DFT results

baddeleyite (zirconia), Ge atom occupying a Zr lattice site neighboring a Ga atom occupying a Zr lattice site (Ge_{Zr}–Ga_{Zr}), charge 0, spin 1/2, about C1 symmetry, nucleus: Zr with 7 O at 2.09 to 2.25 Å, 3.36 Å from the atom with the most spin | HSE06 (remark: a lower, rearranged state exists; the isotropic part lacks core polarization) | axial ⁹¹Zr hyperfine coupling b (A∥ = a + 2b) 0.22 MHz